{"formula": "YPd6Zn6", "sg": "No. 71", "xc": "r²SCAN", "mean Bader charge (Y) [e]": 1.81, "mean Bader charge (Pd) [e]": -0.55, "mean Bader charge (Zn) [e]": 0.25}
{"formula": "MnCoGa2", "sg": "No. 123", "xc": "r²SCAN", "mean Bader charge (Mn) [e]": 0.30, "mean Bader charge (Co) [e]": -0.35, "mean Bader charge (Ga) [e]": 0.02}
{"formula": "YCr2O6", "sg": "No. 162", "xc": "r2SCAN+U", "mean Bader charge (Y) [e]": 2.34, "mean Bader charge (Cr) [e]": 2.13, "mean Bader charge (O) [e]": -1.10}
{"formula": "LaRuZnGa2", "sg": "P4/mmm", "xc": "r²SCAN", "mean Bader charge (La) [e]": 1.43, "mean Bader charge (Ru) [e]": -1.07, "mean Bader charge (Zn) [e]": -0.10, "mean Bader charge (Ga) [e]": -0.13}